Computed values

a Si vacancy near the interface of nitrided SiO2 on the polar faces of 4H-SiC, 5.8 Å into the 4H-SiC from interface 1, the Si face, (0001), of 4H-SiC against nitrided SiO2, at a site bonded to 4 C, Fermi level at the VBM of 4H-SiC, against Si; HISS (remark: one site in one model; not checked against measurements); ΔE$_{f}$, charge state -1: 9.44 eV; ΔE$_{f}$, charge state -2: 12.17 eV; ΔE$_{f}$, charge state -3: 15.93 eV
adsorbed C2 on Al-terminated NiAl(100); rev-vdW-DF2 (remark: this method missed its lab check); formation energy referenced to gas-phase CH$_{4}$ and H$_{2}$: 3.14 eV
an N vacancy near the interface of Si2N2O on Si(001), 0.4 Å into the amorphous Si2N2O from interface 1, at a site bonded to 3 Si, Fermi level at the VBM of Si, against N2 molecules; DFT-r2SCAN (remark: one site in one model; not checked against measurements); ΔE$_{f}$, charge state +1: 1.61 eV; ΔE$_{f}$, charge state 0: 2.85 eV; ΔE$_{f}$, charge state -1: 3.60 eV
interstitial O near the interface of amorphous HfO2 on amorphous SiO2, 2.1 Å into the amorphous HfO2 from interface 2, bonded to 1 Hf + 1 Si at charge 0, bonded to 2 Hf + 1 Si at charge -2, Fermi level at the VBM of amorphous HfO2, against O2 molecules; DFT-HSE06 (remark: one site in one model; its depth differs with its charge; not checked against measurements); ΔE$_{f}$, charge state -1: 2.68 eV; ΔE$_{f}$, charge state -2: 4.32 eV